## AlN, layered hexagonal, buckling suppressed by constraint, cation-site dopants Zn (8.33%) and Ti (8.33%), -3% biaxial strain relative to the wurtzite phase's (0001) plane, one Al40Zn4Ti4N48 SQS cell
r²SCAN+rVV10 results
effective number of nearest neighbors of N: 3.2
mean N bond length: 1.776 Å

## vacancy-compensated Zr-doped Al0.75Sc0.25N in the layered hexagonal phase, kept flat, with 6.25% Zr and 2.08% vacancies per cation site, +2% biaxial strain relative to the wurtzite phase's (0001) plane, one Al32Sc12Zr3N48 SQS cell
r²SCAN+rVV10 results
effective number of nearest neighbors of N: 4.0
mean N bond length: 1.958 Å

## (Sr, Si)-codoped GaN in the rocksalt structure (4.17% and 4.17% of cation sites, respectively), stress-free, Ga44Sr2Si2N48 SQS supercell, one configuration
r²SCAN+rVV10 results
effective number of nearest neighbors of N: 5.6
mean N bond length: 2.098 Å

## antiferroelectric orthorhombic (Pbca) Hf0.5Zr0.5O2 doped with nitrogen at 3.12% of the anion sites and compensated by vacancies at 1.56% of the oxygen sites, in-plane cell vectors of the polar phase's (001) plane scaled by -2% biaxial strain, own orientation of lowest energy, one special quasi-random Hf16Zr16O61N2 cell
r²SCAN+rVV10 results
effective number of nearest neighbors of N: 3.8
mean N bond length: 2.124 Å

## (Ca, Sn)-codoped AlN in the rocksalt structure (4.17% and 4.17% of cation sites, respectively), stress-free, Al44Ca2Sn2N48 SQS supercell, one configuration
r²SCAN+rVV10 results
effective number of nearest neighbors of N: 5.8
mean N bond length: 2.042 Å

## layered hexagonal (held flat) AlN with Mg on 6.25% of the cation sites and Mo on 2.08% of the cation sites, stress-free, one quasi-random Al44Mg3MoN48 cell
r²SCAN+rVV10 results
effective number of nearest neighbors of N: 4.6
mean N bond length: 1.952 Å

## GaN, layered hexagonal, buckling suppressed by constraint, cation-site dopants Ca (16.7%) and Ti (16.7%), +2% biaxial strain relative to the wurtzite phase's (0001) plane, one Ga32Ca8Ti8N48 SQS cell
r²SCAN+rVV10 results
effective number of nearest neighbors of N: 3.3
mean N bond length: 1.945 Å

## AlN, layered hexagonal, buckling suppressed by constraint, cation-site dopants Sr (12.5%) and Ge (12.5%), stress-free, Al36Sr6Ge6N48 SQS supercell, one configuration
r²SCAN+rVV10 results
effective number of nearest neighbors of N: 3.8
mean N bond length: 1.953 Å